Computed values

## clean Co(0001) surface, surface Co atom (bonded to 9 Co, and to O of the adsorbate; 0.1 Å above the adsorbate-free surface's top heavy atom) beside intact adsorbed H2O2, adsorbed at an areal density of 1.19/nm²
r2SCAN ΔSCF on r2SCAN+rVV10 geometries results
remark: at best metastable, as a reacted form is lower; about the mean of a spin-split line
Co 2p3/2 BE shift from the substrate signal: -0.08 eV
initial-state contribution to the Co 2p3/2 core-level shift relative to the substrate peak: -0.17 eV
ΔBE_final(Co 2p3/2) vs. substrate peak: 0.09 eV